Formula & System & Method & Remark & Intrinsic activation energy (adsorbed state to transition state) [eV] & ΔE‡ relative to separated reactants [eV] & E$_a$,rev (from adsorbed products) [eV] & Overall ΔE‡ including the desorption step (greatest rise from any state to any that follows it) [eV] \\
\hline
α-cristobalite SiO$_2$(101) with a single-silanol surface concentration of 4.9 × 10¹⁴ cm⁻² & reaction Zn-O-H* + Sn(NMe2)4 → Zn-O-Sn(NMe2)3* + HNMe2 (next cycle's ligand exchange; following O-H* + ZnMe2 → O-ZnMe* + CH4 and then O-ZnMe* + H2O → O-Zn(OH)* + CH4; the grafted Zn is bonded to one O and one OH of the surface), 1.63 nm² cell & r2SCAN+rVV10 & this method missed its lab check on barriers; the barrier may be largely the molecule's release from another site & 0.38 & -1.53 & 0.48 & 0.86 \\